DFT results

At the MACE-MPA-0 (machine-learned potential) level, a neutral native indium interstitial in ScInGe₂O₇ in No. 5 (vs. pure elements, 33 atoms/cell) shows an E_f of 2.81 eV. According to r2SCAN meta-GGA, substitutional platinum on the silver site (site 1 of 2) in AuAg₂Sn in No. 119 (substituted fraction x = 1/16) has a ΔE_sub of -0.57 eV. At the DFT (PBEsol) level, Pd substituting for Cu in CaCu2SiS4 in I-42m (1 in 8) shows a calculated widest gap in the density of states around EF of 1.288 eV and a calculated highest occupied to lowest unoccupied eigenvalue gap of 0.000 eV. According to r2SCAN meta-GGA, mullite-type Bi₂Al₄O₉ has a formation energy per atom of -2.66 eV per atom.